First-principles data

At the DFT (PBEsol) level, a freestanding sheet of ScBi3S2Se2Te2 shows an electron band mass of 0.17 m0.
According to DFT (PBEsol), W substituting for Zr in rock-salt ZrN (Fm-3m) (1 in 16) has a lattice constant a of 4.537 Å, a mean distance between the dopant and its 6 nearest neighbours of 2.253 Å and a relative change in volume per atom of -1.175 %.
According to HSE06@PBE, GaAl5Sb2As4 (Pmm2, No. 25) has a theoretical band gap of 1.6 eV.
According to DFT (PBEsol), InGaAlAs3 (Pm, No. 6) has a harmonic mean of the directional hole effective masses of 0.084 m0 and an enthalpy of mixing ΔH_mix from the Pm end members In2AlAs3 and Ga2AlAs3 of 7.110 meV/atom.
According to LAK, a V_Mg^× center in ilmenite-type MgGeO3 (40-atom supercell, referenced to the pure elements) (remark: doubtful: it includes the strain energy of another functional's geometry) has a ΔEf of 9.8 eV.
At the DFT (PBEsol) level, a neutral Si vacancy (next to 3 Mo, 5 Si and 2 W) in WMoSi4 (C2/m) (36-atom cell) shows a mean radial displacement of the defect's first coordination shell (positive outward) of -0.029 Å and a max. displacement of host atoms of 0.142 Å.
According to SCAN, Pb4Hf2TiSnO12 (Imm2) has an electron band mass of 0.33 m0.
According to PBE+D3(BJ), a Sn_Sb center in BiSbSeTe2 (R3m, No. 160) (doped with 14.3% tin) has a lattice constant a of 4.241 Å, a unit-cell edge length c of 29.45 Å, a mean distance between the dopant and its 6 nearest neighbours of 3.094 Å and a relative change in volume per atom of -0.092 %.
At the r2SCAN meta-GGA level, Pt5Cu3Al2 (C2/m, No. 12) shows a N(E) within ~0.4 eV of EF of 0.461 states/eV per atom.
At the HSE06 hybrid DFT level, the (10-10) surface of wurtzite CdS (P63mc) (10.7 Å film) shows a theoretical band gap of 2.5 eV. Measurements on bulk CdS (P63mc) find a band gap of 2.4 eV (bulk).
At the PET-OMat-S (machine-learned potential) level, KPbP (Imma) shows a volume of 29 Å³/atom.
At the DFT (PBE) level, Au substituting for Ni in cubic perovskite KNiF3 (Pm-3m) (1 in 6) shows a net μ_spin per cell of 1 Bohr magnetons and a maximum spin magnetic moment on a single atom of 1.533 Bohr magnetons.